Simulation summary

1. Sn$_2$AuCo$_9$ (space group No. 164): MACE-MPA-0 (machine-learned potential) (remark: without LO-TO splitting) highest phonon wavenumber at q = 0 (without LO–TO splitting) 219 cm^-1
2. Mo$_3$WS$_4$Te$_4$ (space group No. 187): SevenNet-0+D3(BJ) (machine-learned potential) (remark: without LO-TO splitting) highest phonon wavenumber at q = 0 (without LO–TO splitting) 447 cm^-1